First-principles data

BaSnO3/YLuO3 heterostructure on LaScO3(001)
functional: a dielectric-dependent hybrid with spin–orbit coupling
remark: this method failed a lab check: barrier for electrons
band offset CBM(YLuO3) − CBM(BaSnO3): 4.126 eV

In0.125Al0.5Ga0.375As/GaAs heterostructure on GaAs(001)
functional: HSE06 with spin–orbit coupling
band offset CBM(GaAs) − CBM(In0.125Al0.5Ga0.375As): -0.310 eV
band offset VBM(In0.125Al0.5Ga0.375As) − VBM(GaAs): -0.239 eV
calculated bandgap of In0.125Al0.5Ga0.375As: 1.853 eV
calculated bandgap of GaAs: 1.304 eV

In0.25Al0.625Ga0.125Sb/AlSb heterostructure on In0.125Ga0.875Sb(110)
functional: HSE06 with spin–orbit coupling
band offset CBM(AlSb) − CBM(In0.25Al0.625Ga0.125Sb): 0.097 eV
band offset VBM(In0.25Al0.625Ga0.125Sb) − VBM(AlSb): 0.275 eV
calculated bandgap of In0.25Al0.625Ga0.125Sb: 1.166 eV
calculated bandgap of AlSb: 1.538 eV

Si/Sn0.03125Ge0.96875 heterostructure on Si0.5Ge0.5(001)
functional: HSE06 with spin–orbit coupling
band offset CBM(Ge0.96875Sn0.03125) − CBM(Si): 0.622 eV
band offset VBM(Si) − VBM(Ge0.96875Sn0.03125): -0.859 eV
calculated bandgap of Si: 0.793 eV
calculated bandgap of Sn0.03125Ge0.96875: 0.555 eV

β-Ga1.75In0.25O3/β-Ga1.75Al0.25O3 heterostructure on β-Ga1.75In0.25O3(−201)
functional: a dielectric-dependent hybrid with spin–orbit coupling
band offset CBM(β-Ga1.75Al0.25O3) − CBM(β-Ga1.75In0.25O3): 0.139 eV
calculated bandgap of β-Ga1.75In0.25O3: 4.757 eV
calculated bandgap of β-Ga1.75Al0.25O3: 4.966 eV

Zn0.5625Hg0.4375Se/ZnTe0.5Se0.5 heterostructure on ZnTe0.5Se0.5(110)
functional: HSE06 with spin–orbit coupling
band offset CBM(ZnSe0.5Te0.5) − CBM(Hg0.4375Zn0.5625Se): 1.187 eV
band offset VBM(Hg0.4375Zn0.5625Se) − VBM(ZnSe0.5Te0.5): -0.238 eV
calculated bandgap of Zn0.5625Hg0.4375Se: 0.995 eV
calculated bandgap of ZnTe0.5Se0.5: 1.944 eV

GaSb/In0.5Al0.5As0.5Sb0.5 on GaSb(001)
functional: HSE06 with spin–orbit coupling
band offset CBM(In0.5Al0.5As0.5Sb0.5) − CBM(GaSb): -0.057 eV
band offset VBM(GaSb) − VBM(In0.5Al0.5As0.5Sb0.5): 0.502 eV
calculated bandgap of GaSb: 0.589 eV
calculated bandgap of In0.5Al0.5As0.5Sb0.5: 1.034 eV

Ge0.46875Si0.53125/Ge0.75Si0.25 heterostructure on Ge(110)
functional: HSE06 with spin–orbit coupling
band offset CBM(Si0.25Ge0.75) − CBM(Si0.53125Ge0.46875): 0.126 eV
band offset VBM(Si0.53125Ge0.46875) − VBM(Si0.25Ge0.75): -0.164 eV
calculated bandgap of Ge0.46875Si0.53125: 0.889 eV
calculated bandgap of Ge0.75Si0.25: 0.850 eV

β-Ga1.25Al0.75O3/β-Ga1.5Al0.5O3 heterostructure on β-Ga1.5Al0.5O3(010)
functional: a dielectric-dependent hybrid with spin–orbit coupling
band offset CBM(β-Ga1.5Al0.5O3) − CBM(β-Ga1.25Al0.75O3): -0.292 eV
calculated bandgap of β-Ga1.25Al0.75O3: 5.912 eV
calculated bandgap of β-Ga1.5Al0.5O3: 5.583 eV

GaSb0.6875As0.3125/Ga0.8125Al0.1875Sb heterostructure on AlAs0.125Sb0.875(110)
functional: HSE06 with spin–orbit coupling
band offset CBM(Al0.1875Ga0.8125Sb) − CBM(GaAs0.3125Sb0.6875): 0.604 eV
band offset VBM(GaAs0.3125Sb0.6875) − VBM(Al0.1875Ga0.8125Sb): 0.003 eV
calculated bandgap of GaSb0.6875As0.3125: 0.202 eV
calculated bandgap of Ga0.8125Al0.1875Sb: 0.809 eV

In0.9375Ga0.0625P0.5625Sb0.4375/In0.5Ga0.5P0.3125Sb0.6875 on GaSb(001)
functional: HSE06 with spin–orbit coupling
band offset CBM(In0.5Ga0.5P0.3125Sb0.6875) − CBM(In0.9375Ga0.0625P0.5625Sb0.4375): 0.113 eV
band offset VBM(In0.9375Ga0.0625P0.5625Sb0.4375) − VBM(In0.5Ga0.5P0.3125Sb0.6875): -0.231 eV
calculated bandgap of In0.9375Ga0.0625P0.5625Sb0.4375: 0.542 eV
calculated bandgap of In0.5Ga0.5P0.3125Sb0.6875: 0.424 eV

InP/Al0.875In0.125As heterostructure on InP(110)
functional: HSE06 with spin–orbit coupling
band offset CBM(In0.125Al0.875As) − CBM(InP): 0.546 eV
band offset VBM(InP) − VBM(In0.125Al0.875As): -0.120 eV
calculated bandgap of InP: 1.384 eV
calculated bandgap of Al0.875In0.125As: 1.810 eV

In0.9375Ga0.0625As0.75P0.25/In0.375Al0.625As0.9375P0.0625 heterostructure on InP(110)
functional: HSE06 with spin–orbit coupling
band offset CBM(In0.375Al0.625As0.9375P0.0625) − CBM(In0.9375Ga0.0625As0.75P0.25): 0.641 eV
band offset VBM(In0.9375Ga0.0625As0.75P0.25) − VBM(In0.375Al0.625As0.9375P0.0625): 0.321 eV
calculated bandgap of In0.9375Ga0.0625As0.75P0.25: 0.620 eV
calculated bandgap of In0.375Al0.625As0.9375P0.0625: 1.581 eV

BiInO3/KSb0.25Nb0.75O3 heterostructure on BiInO3(001)
functional: a dielectric-dependent hybrid with spin–orbit coupling
remark: this method failed a lab check: barrier for electrons
band offset CBM(KNb0.75Sb0.25O3) − CBM(BiInO3): -0.780 eV

SrHfO3/SrSn0.75Hf0.25O3 heterostructure on PrScO3(001)
functional: a dielectric-dependent hybrid with spin–orbit coupling
remark: this method failed a lab check: barrier for electrons
band offset CBM(SrHf0.25Sn0.75O3) − CBM(SrHfO3): -1.163 eV

Zn0.875Cd0.125Se0.1875Te0.8125/InAs on InAs(110)
functional: HSE06 with spin–orbit coupling
remark: this method failed a lab check: barrier for electrons
band offset CBM(InAs) − CBM(Zn0.875Cd0.125Se0.1875Te0.8125): -1.193 eV